Computed values

With r2SCAN meta-GGA, we obtain for orthorhombic Cd6MgZnS6Se2 (#42) (+3.6% isotropic strain within the (010) plane) an effective mass of electrons of 0.15 m_0.

With HSE06 hybrid DFT, we obtain for rhombohedral C6H18Cr2N12 (#148) (-1.6% uniaxial strain parallel to [1-100]) a highest spin magnetic moment among all atomic sites of 2.731 μ_B.

Calculations on monoclinic BaSrCa4O6 (#12) with HSE06 hybrid DFT yield a theoretical bandgap of 4.40 eV.

With PET-OMat-S (machine-learned potential), we obtain for tetragonal SrGaAlS4 (#125) a G_VRH of 20.12 GPa, an E_VRH of 50.32 GPa, an elastic tensor component C11 of 53.99 GPa, an elastic tensor component C12 of 20.33 GPa, an elastic tensor component C13 of 14.56 GPa and an elastic tensor component C33 of 104.6 GPa.

With r2SCAN meta-GGA, we obtain for rhombohedral MgVCl6 (#148) a cell volume per atom of 21.8 Å³/atom.

With r2SCAN meta-GGA, we obtain for rhombohedral Mg2CdZn4O7 (#160) (-1.5% uniaxial strain parallel to [0001]) a reciprocal of the direction-averaged inverse hole effective mass of 0.761 m_0, a ΔE vs. the undeformed cell of 1.627 meV per atom and a stress along the uniaxial loading direction (positive for tension) of -2.781 GPa.

With DFT (PBEsol), we obtain for trigonal ordered CdSe0.25Te0.75 (#156) an enthalpy of formation of -0.41 eV per atom.

With DFT (PBEsol), we obtain for tetragonal ordered Hf0.5Ti0.5Ag5 (#139) (-1% uniaxial strain parallel to [001]) a cell volume per atom of 16.9 Å³/atom.